Computed values

Au₃LaZn (space group Pnma) by DFT-r2SCAN => states at Fermi level with spin-orbit coupling 0.45 per eV per atom
RaYbAgSe3 (space group Cmcm) by r²SCAN+rVV10 => states at Fermi level with spin-orbit coupling 0.56 per eV per atom
Ge₂IrLa₃Sn₃ (space group P6̄2m) by DFT-r2SCAN => states at Fermi level with spin-orbit coupling 0.57 per eV per atom
Na₂Pd₂Se₄U (space group C2/m) by DFT-r2SCAN => states at Fermi level with spin-orbit coupling 0.31 per eV per atom
MnAgAu2 (space group P4/mmm) by DFT-r2SCAN => states at Fermi level with spin-orbit coupling 0.31 per eV per atom
YSc2Au4Zn (space group R-3m) by DFT-r2SCAN => states at Fermi level with spin-orbit coupling 0.35 per eV per atom
U2Co3Si (space group P63/mmc) by DFT-r2SCAN => states at Fermi level with spin-orbit coupling 0.88 per eV per atom
Au₂Cu (space group I4/mmm) by DFT-r2SCAN => states at Fermi level with spin-orbit coupling 0.28 per eV per atom
NiRh2Sn4 (space group C2/m) by DFT-r2SCAN => states at Fermi level with spin-orbit coupling 0.38 per eV per atom
Rb3AcF7 (space group Cm) by DFT-r2SCAN => states at Fermi level with spin-orbit coupling 0.72 per eV per atom
Hf₂MnRh (space group Fm3̄m) by DFT-r2SCAN => states at Fermi level with spin-orbit coupling 0.21 per eV per atom, cohesive energy with spin-orbit coupling 5.63 eV/atom
BaPdTe₃Y (space group Cmcm) by r²SCAN+rVV10 => states at Fermi level with spin-orbit coupling 0.54 per eV per atom
CaHfBi2 (space group R-3m) by r²SCAN+rVV10 => states at Fermi level with spin-orbit coupling 0.23 per eV per atom
Ca₂Ga₄Ir₃Zn (space group P4̄m2) by DFT-r2SCAN => states at Fermi level with spin-orbit coupling 0.48 per eV per atom
Bi₂InMgRb (space group I4̄m2) by r²SCAN+rVV10 => states at Fermi level with spin-orbit coupling 0.03 per eV per atom
Au₂RhSc (space group I4/mmm) by DFT-r2SCAN => states at Fermi level with spin-orbit coupling 0.27 per eV per atom
Ga₂SiTa₅ (space group I4/mcm) by DFT-r2SCAN => states at Fermi level with spin-orbit coupling 0.44 per eV per atom
Ga₃La₃Pt (space group C2/m) by DFT-r2SCAN => states at Fermi level with spin-orbit coupling 0.72 per eV per atom
GaPt₈Zn₂ (space group C2/m) by DFT-r2SCAN => states at Fermi level with spin-orbit coupling 0.69 per eV per atom
SnTeY₂ (space group I4₁/amd) by r²SCAN+rVV10 => states at Fermi level with spin-orbit coupling 0.15 per eV per atom
Mn₄NiTa₅ (space group P4/mmm) by DFT-r2SCAN => states at Fermi level with spin-orbit coupling 0.46 per eV per atom, cohesive energy with spin-orbit coupling 5.62 eV/atom
CrPdTe₄ (space group C2/m) by r²SCAN+rVV10 => states at Fermi level with spin-orbit coupling 0.32 per eV per atom
Ti8NiSn2 (space group Cm) by DFT-r2SCAN => states at Fermi level with spin-orbit coupling 0.48 per eV per atom
KReBr6 (space group C2/c) by r²SCAN+rVV10 => states at Fermi level with spin-orbit coupling 0.38 per eV per atom